Simulation summary

According to PBEsol, the (11-20) surface plane of Cd2ZnSTe2 (P3m1, trigonal) (d_slab = 8.6 Å) has an IP of 5.41 eV.
According to PBEsol, the (100) surface plane of NiFe intermetallic (C2/m, monoclinic) (d_slab = 4.1 Å) has a mean density of states in a window of roughly ±0.2 eV centred on EF of 1.156 states/eV per atom, a spin polarization near the Fermi level of -70.58 % and a maximum spin magnetic moment on a single atom of 2.796 μ_B.
According to PBE, the (100) surface plane of Cs2PdI6 (cesium palladium iodide) (I4/mmm, tetragonal) (d_slab = 9.2 Å) has a surface formation energy of 0.08 J m⁻².
According to revTPSS, neutral In_Sc in ScInO3 (scandium indium oxide) (R-3, rhombohedral) (40-atom simulation cell) has a computed largest spacing between adjacent energy levels near the Fermi level of 3.000 eV and a computed occupied-unoccupied gap of 3.000 eV.
According to r²SCAN+rVV10, neutral C_i in rutile-type RuO2 (24-atom simulation cell) has a mean density of states in a window of roughly ±0.4 eV centred on EF of 0.456 states/eV per atom.
According to MS2, a sheet of Ge4H (with Cl for the outermost H) has an EA of 5.75 eV.
According to r²SCAN, BiSbSeTe2 (C2/m, monoclinic) (remark: doubtful: it includes the strain energy of another functional's geometry) has a ΔEf of -0.25 eV per atom.
According to PBEsol, W_V in VO2(R) (+1.6% biaxial strain in the (001) plane, 1/8 doping) has a lattice parameter a of 4.612 angstrom, a unit-cell edge length c of 2.830 angstrom, an average distance from the dopant site to its 6 nearest neighbors of 1.934 angstrom and a per-atom volume change ΔV/V0 of 1.936 %.
According to PBEsol, the (10-10) surface plane of CsICl2 (R-3m, rhombohedral) (d_slab = 5.4 Å) has an EA of 3.78 eV.
At the PBEsol level, Cu2ZnHfS4 (copper zinc hafnium sulfide) (I-4, tetragonal) shows a lattice parameter a of 5.332 angstrom and a unit-cell edge length c of 10.82 angstrom.
At the PBEsol level, the (110) surface plane of C11b Cr2Al (I4/mmm, tetragonal) (d_slab = 6.2 Å) (remark: doubtful) shows a mean density of states in a window of roughly ±0.2 eV centred on EF of 0.833 states/eV per atom.
According to PBE, neutral V_Hf in HfPtSi (hafnium platinum silicide) (Pnma, orthorhombic) (supercell size: 24 atoms, reference: pure elements) has a formation energy of 3.40 eV.